DFT results

CrFe$_4$Rh (F$\bar{4}$3m, #216), +1.5% biaxial strain in the (001) plane; PBEsol+DMFT; largest long-lived d-shell local moment in the paramagnetic state: 1.671 μB; instantaneous d-shell moment (maximum over sites): 2.759 μB; quasiparticle mass enhancement 1/Z: 3.005
FeC$_6$Sn$_2$N$_6$ (P$\bar{3}$, #147); PBEsol+DMFT; largest long-lived d-shell local moment in the paramagnetic state: 0.000 μB; instantaneous d-shell moment (maximum over sites): 1.439 μB